Calculations on IrN2 [P21/c] (+0.75% uniaxial strain along [100]) with hybrid DFT (HSE06) yield a longest distance from N to its first shell of neighbours of 1.416 Å and a mean transverse strain of -0.135 %. With r2SCAN+rVV10, we obtain for AlBN2 [Cm] (+0.75% biaxial strain in the (001) plane) a longest distance from N to its first shell of neighbours of 1.517 Å and a strain normal to the (001) plane of -0.216 %. Calculations on ordered YSc0.5In0.5N2 [Cmmm] with DFT (r2SCAN) yield a longest distance from N to its first shell of neighbours of 2.490 Å. Calculations on Sc2HfN [Immm] (biaxial ε∥ = +2.4%, (001) plane) with DFT (r2SCAN) yield a longest distance from N to its first shell of neighbours of 2.257 Å and a strain normal to the (001) plane of -1.322 %. With hybrid DFT (HSE06), we obtain for PNO [Cc] (biaxial ε∥ = +3%, (001) plane) a longest distance from N to its first shell of neighbours of 1.551 Å and a strain normal to the (001) plane of -1.587 %. Calculations on Al2NP [Pmn21] (biaxial ε∥ = -2%, (001) plane) with DFT (r2SCAN) yield a longest distance from N to its first shell of neighbours of 1.995 Å and a strain normal to the (001) plane of 1.064 %. With hybrid DFT (HSE06), we obtain for InAl2B2N5 [Imm2] (uniaxial strain ε = +3% along [001]) a longest distance from N to its first shell of neighbours of 2.118 Å and a mean transverse strain of -0.857 %. Calculations on γ-P3N5 [Imm2] (-1% uniaxial strain along [100]) with DFT (r2SCAN) yield a longest distance from N to its first shell of neighbours of 1.732 Å and a mean transverse strain of 0.082 %.